Calculated properties

r²SCAN gives Hg₂MgTe₄Zn in Pmm2 an effective mass of electrons of 0.07 mₑ.
DD-RSH-CAM predicts that beta-O₇V₂Zn₂ in C2/m has a theoretical VBM–CBM gap of 5.3 eV.
r²SCAN predicts that Sn3Cd3SSe5 in P3m1 has a volume of 32 Å3/atom.
GGA-PBEsol gives CaNbRu₃Ta in I4/mmm a mean density of states in a window of roughly ±0.4 eV centred on E_F of 0.587 states/eV per atom.
LDA gives GeOs₃ in P6₃/mmc a volume of 14 Å3/atom.
PET-OMAD-S (machine-learned potential) gives Nb₂O₇Sr₂ in Cmc2₁ ((001) plane strained biaxially by -4.5%, remaining dimensions unchanged) an energy relative to the unstrained structure of 47.41 meV atom⁻¹ and a mean in-plane stress σ_∥ (positive = tensile) of -13.65 GPa.
r²SCAN gives pyrochlore Mo₂O₇Y₂ (uniaxially strained by -0.8% along [001]) a net magnetic moment μ of 0.4 μB per atom.
HSE06 predicts that MoSTe in Imma has a theoretical VBM–CBM gap of 0.0 eV.
HSE06 predicts that O₆SrV₂ in P3̄1m has a formation energy of -2.6 eV per atom.
SevenNet-l3i5 (machine-learned potential) gives C₄CrTiV₂ in R3m a formation energy of -0.5 eV per atom.
HSE06+D3(BJ) predicts that HfS₄Sn in P3̄m1 (constrained to the HfTiS₄ lattice) has a theoretical direct band gap of 2.142 eV.
PET-OMat-S (machine-learned potential) predicts that Ba2CrNbO6 in Fm-3m (+1.6% uniaxial strain along [111]) (remark: not the ground state) has a volume of 14 Å3/atom.